Computed values

a shorted capacitor of wurtzite Al0.67Sc0.33N (0001) between Al-ended IrAl(001) electrodes, 8 cation planes thick, ordered alloy with zigzag chains of the rarer cation, CsCl-type IrAl strained to fit the film, abrupt single-domain model, at the interface that the polarization points toward | r2SCAN+rVV10 (remark: not checked against measurements; the electrode is strained by up to 5.7%) | areal density of contacts from the film's Al to the electrode's Al: 6.0 per nm² | shortest length of contacts from the film's Al to the electrode's Al: 2.73 Å | mean length of contacts from the film's Al to the electrode's Al: 2.79 Å | areal density of contacts from the film's Sc to the electrode's Al: 4.8 per nm² | shortest length of contacts from the film's Sc to the electrode's Al: 2.95 Å | mean length of contacts from the film's Sc to the electrode's Al: 3.08 Å
Al(111)/wz-Al₀.₆₇Sc₀.₃₃N(0001)/Al(111) heterostructure under short-circuit conditions, 8 cation planes thick, ordered alloy with zigzag chains of the rarer cation, fcc Al strained to fit the film, abrupt single-domain model, with 1/3 N removed and 1/3 O added for each outermost cation at its top interface, polarized away from the top interface, at the interface that the polarization points toward | r2SCAN+rVV10 (remark: not checked against measurements) | areal density of contacts from the film's Al to the electrode's Al: 3.6 per nm² | shortest length of contacts from the film's Al to the electrode's Al: 2.73 Å | mean length of contacts from the film's Al to the electrode's Al: 2.73 Å | areal density of contacts from the film's Sc to the electrode's Al: 10.9 per nm² | shortest length of contacts from the film's Sc to the electrode's Al: 3.05 Å | mean length of contacts from the film's Sc to the electrode's Al: 3.13 Å
a shorted capacitor of wurtzite AlN (0001) between NiAl(110) electrodes, 8 cation planes thick, CsCl-type NiAl strained to fit the film, abrupt single-domain model, at the interface that the polarization points away from | r2SCAN+rVV10 (remark: not checked against measurements; the electrode is strained by up to 6.0%) | areal density of contacts from the film's Al to the electrode's Al: 4.8 per nm² | shortest length of contacts from the film's Al to the electrode's Al: 2.83 Å | mean length of contacts from the film's Al to the electrode's Al: 2.83 Å | areal density of contacts from the film's Al to the electrode's Ni: 7.2 per nm² | shortest length of contacts from the film's Al to the electrode's Ni: 2.89 Å | mean length of contacts from the film's Al to the electrode's Ni: 2.90 Å
Al(001)/wz-AlN(0001)/Al(001) heterostructure under short-circuit conditions, 8 cation planes thick, fcc Al strained to fit the film, abrupt single-domain model, at the interface that the polarization points toward | r2SCAN+rVV10 (remark: not checked against measurements; an electrode reconstructed) | areal density of contacts from the film's Al to the electrode's Al: 12.0 per nm² | shortest length of contacts from the film's Al to the electrode's Al: 2.70 Å | mean length of contacts from the film's Al to the electrode's Al: 2.74 Å